First-principles data

* amorphous phase of InGaZnO4 (270 K/ps quench), O atom (neighbours Ga at 1.86 Å (which has 4 O), Zn at 1.95 Å (4 O), Zn at 2.06 Å (4 O), Ga at 2.20 Å (4 O); 2.41 Å from the defect) at interstitial H (charge -1; as H on metal; nearest metals Ga at 1.6 Å, Zn at 2.3 Å, Zn at 2.5 Å, In at 3.1 Å and Ga at 3.1 Å): r2SCAN meta-GGA (remark: such values missed their lab check; a learned potential made the glass; usually not the lowest form at this charge) ¹⁷O QCC (C_Q) -3.79 MHz, quadrupolar asymmetry 0.52